compound	symmetry	functional	result
Ba<sub>2</sub>Ca(O<sub>2</sub>)<sub>3</sub>	C2/c	an optimally tuned hybrid (PBE-based, with a spin-orbit correction)	calculated E<sub>g</sub>^dir − E<sub>g</sub> (optimally tuned hybrid) 0.04 eV
sodium lanthanum sulfide (NaLaS<sub>2</sub>)	P2/m	an optimally tuned hybrid (PBE-based, with a spin-orbit correction)	calculated E<sub>g</sub>^dir − E<sub>g</sub> (optimally tuned hybrid) 0.00 eV
YSb<sub>2</sub>O<sub>4</sub>Cl	P4/mmm	an optimally tuned hybrid (PBE-based, with a spin-orbit correction)	calculated E<sub>g</sub>^dir − E<sub>g</sub> (optimally tuned hybrid) 0.76 eV
Ca(NH2)2	I41/amd	an optimally tuned hybrid (PBE-based)	calculated E<sub>g</sub>^dir − E<sub>g</sub> (optimally tuned hybrid) 0.17 eV; tuned short-range exact-exchange mixing parameter 37.0 %; Wannier spread Ω of the orbital used for tuning 1.37 Å²
Hf<sub>2</sub>GeO<sub>6</sub>	I4<sub>1</sub>/a	an optimally tuned hybrid (PBE-based, with a spin-orbit correction)	calculated E<sub>g</sub>^dir − E<sub>g</sub> (optimally tuned hybrid) 0.04 eV
Ac<sub>3</sub>SbSe<sub>3</sub>	C2	an optimally tuned hybrid (PBE-based, with a spin-orbit correction)	calculated E<sub>g</sub>^dir − E<sub>g</sub> (optimally tuned hybrid) 0.04 eV
K<sub>2</sub>BeO<sub>2</sub>	P2<sub>1</sub>/c	an optimally tuned hybrid (PBE-based)	calculated E<sub>g</sub>^dir − E<sub>g</sub> (optimally tuned hybrid) 0.16 eV; tuned short-range exact-exchange mixing parameter 31.6 %; Wannier spread Ω of the orbital used for tuning 1.72 Å²
Li<sub>2</sub>CdCl<sub>4</sub>	Cmmm	an optimally tuned hybrid (PBE-based, with a spin-orbit correction)	calculated E<sub>g</sub>^dir − E<sub>g</sub> (optimally tuned hybrid) 0.04 eV